wurtzstannite Cu2ZnSiSe4, Fe atom occupying a Cu lattice site, site fraction 1/8 / DFT-LDA / total spin moment per cell: 3.075 μ_B / maximum local spin moment: 2.620 μ_B
CaInVF6 [P312], neutral Xe interstitial, 27-atom cell / MS-PBEl / total spin moment per cell: 6 μ_B / maximum local spin moment: 1.901 μ_B
tantalum sulfide Ta3S5 [No. 1], Cl atom occupying a S lattice site (site 10 of 10), 10% Cl-doped / GAM (remark: doubtful) / total spin moment per cell: 0.000 μ_B / maximum local spin moment: 0.000 μ_B
D019 Fe3Sn, Pt atom occupying a Sn lattice site, site fraction 1/6 / r2SCAN meta-GGA (remark: doubtful) / total spin moment per cell: 47.8 μ_B
copper bismuth indium selenide CuBiIn4Se8 [No. 160], neutral vacancy on the In sublattice (4-fold site), 28-atom host supercell / GAM (remark: doubtful: the moment doesn't fit the electron count, so bands are partly filled on this k-mesh) / total spin moment per cell: 0.770 μ_B / maximum local spin moment: 0.088 μ_B
strontium calcium copper fluoride SrCaCu2F8 [No. 82], neutral Li interstitial, 24-atom host supercell / LDA+U / total spin moment per cell: 3 μ_B / maximum local spin moment: 0.654 μ_B
scheelite-type ScVO4 [No. 88], Re atom occupying a vanadium lattice site, site fraction 1/8 / vdW-DF / total spin moment per cell: 1.996 μ_B / maximum local spin moment: 1.151 μ_B
Mg2PN3 [No. 36], Se atom occupying a P lattice site, site fraction 1/6 / DFT-LDA / total spin moment per cell: 1 μ_B / maximum local spin moment: 0.359 μ_B